DFT-r2SCAN gives Sr3Au2O6 in Amm2 a magnetic moment of 0.00 μB/atom.
r²SCAN+rVV10 gives Na₂NiO₂ in Cmc2₁ a magnetic moment of 0.00 μB/atom.
DFT-r2SCAN gives Ba₂MgMoN₄ in I-4 a magnetic moment of 0.00 μB/atom.
r²SCAN+rVV10 predicts that LiAlGeO4 in R3 has a magnetic moment of 0.00 μB/atom.
DFT-r2SCAN predicts that SrCu2Te2 in Pnma has a magnetic moment of 0.00 μB/atom.
DFT-HSE06 predicts that Zn₂TiO₄ in Imma has a magnetic moment of 0.00 μB/atom.
DFT-PBEsol gives Pt₄SiH₂ in Cmmm a magnetic moment of 0.00 μB/atom.
r²SCAN+rVV10 gives CsBaI3 in Pnma a magnetic moment of 0.00 μB/atom.
r²SCAN+rVV10 gives La₂MgSi₂I₂ in Immm a magnetic moment of 0.00 μB/atom.
DFT-r2SCAN gives RbK₃Nb₃SbO₁₂ in Cm a magnetic moment of 0.00 μB/atom.
DFT-r2SCAN gives Pt₂AlSbO₈ in Imm2 a magnetic moment of 0.00 μB/atom.
DFT-r2SCAN predicts that Tl4V2O7 in P-3m1 has a magnetic moment of 0.00 μB/atom.
DFT-r2SCAN gives Ti₂V₂BeC₄ in P3m1 a magnetic moment of 0.00 μB/atom.
DFT-r2SCAN gives CuTeSe in P3m1 a magnetic moment of 0.00 μB/atom.
DFT-r2SCAN predicts that MoPt2-type VPt2 in Immm has a magnetic moment of 0.00 μB/atom.
DFT-r2SCAN gives BaSrAl2Si2 in Pmm2 a magnetic moment of 0.00 μB/atom.